Simulation summary

| Crystal | System | Method | Remark | Result |
|---|---|---|---|---|
| Si(100)-(2×1), with one H on each dimer atom | N atom (in C4H13N2Si; bonded to 2 C and Si; one of 2 alike) of the adsorbed product of the step Si-H* + SiH(NMe2)3 → Si-SiH(NMe2)2* + HNMe2, coverage 0.85 per nm² | r2SCAN+rVV10 | the product may have lower forms | r(N-C) 1.45 Å; r(N-Si) 1.72 Å; z − z(top heavy atom of the adsorbate-free surface) 2.8 Å |
| α-cristobalite SiO2(101) with 4.9 single silanols per nm² | N atom (in C2H8NOSi; bonded to 2 C and Si) of the adsorbed product of the step O-SiH(NMe2)2* + H2O → O-SiH(NMe2)(OH)* + HNMe2 (earlier: SiH(NMe2)3 binds at O-H and loses NMe2 as HNMe2), coverage 0.61 per nm² | r2SCAN+rVV10 | the product may have lower forms | r(N-C) 1.46 Å; r(N-Si) 1.70 Å; z − z(top heavy atom of the adsorbate-free surface) 2.0 Å |
| clean (0001) surface of ruthenium | N atom (bonded to 2 C and Zr, and to Ru of the surface; one of 3 alike) of intact adsorbed ZrCp(NMe2)3, coverage 0.99 per nm² | r2SCAN+rVV10 | - | r(N-C) 1.46 Å; r(N-Zr) 2.20 Å; distance from adsorbate N to the bonded surface Ru atom 2.20 Å; z − z(top heavy atom of the adsorbate-free surface) 2.3 Å |
| clean AlN(101̄0) surface | N atom (bonded to 2 C and Si) of intact adsorbed SiH(NMe2)3, coverage 1.08 per nm² | r2SCAN+rVV10 | at best metastable, as a reacted form is lower | r(N-C) 1.45 Å; r(N-Si) 1.71 Å; z − z(top heavy atom of the adsorbate-free surface) 4.4 Å |